Computed values

compound  symmetry  system  functional  remark  result
HfZr3Se4H8  R3m  -  HSE06  -  calculated band gap E_g 0.95 eV
PtI2Br  C2/c  -  r2SCAN  doubtful  harmonic mean of the directional hole effective masses 1.834 mₑ
ZrRhSn  P-62c  Bi substituting for Sn, 1 in 12  LDA  doubtful: it includes the strain energy of another functional's geometry  substitution energy 0.97 eV
Li2Ba2SbBi  P-6m2  (11-20) surface, 12.3 Å film  r2SCAN  -  E_vac − E_CBM 2.54 eV
Co3CuAl2  P3m1  -  PBEsol  -  v_t (polycrystal) 3.185 km s⁻¹; Debye temperature derived from elastic moduli 467.3 K
MgBeSe2  I-42d  As substituting for Se, 1 in 16  PBEsol+SOC  -  calculated largest spacing between adjacent energy levels near the Fermi level 1.859 eV; calculated HOMO-LUMO energy gap ΔE_HL 0.135 eV
SrHgAs2O7  P-1  S_O defect (site 3 of 7), 7.14% S  PBEsol  -  calculated largest spacing between adjacent energy levels near the Fermi level 1.237 eV; calculated HOMO-LUMO energy gap ΔE_HL 1.237 eV
Cu2Pd3O8  Imm2  -  r2SCAN  -  formation energy -0.43 eV/atom
Ba4Sn3TeS12  Pm  -  PET-OMat-S (machine-learned potential)  -  volume 27.2 Å3/atom
Rb2In2Se3S  Pm  -  QSGW  -  calculated band gap E_g 2.58 eV
Ti4In  -  (010) slab, about 8 Å thick ({001} on the underlying tetragonal axes), with Al for the outermost In  r2SCAN  -  DOS within ~0.2 eV of E_F 0.852 states/eV per atom; spin polarisation in the vicinity of the Fermi level 35.63 %; largest local magnetic moment (spin contribution) 1.355 μB
SrPb4S5  Immm  -  HSE06  -  formation energy -0.90 eV/atom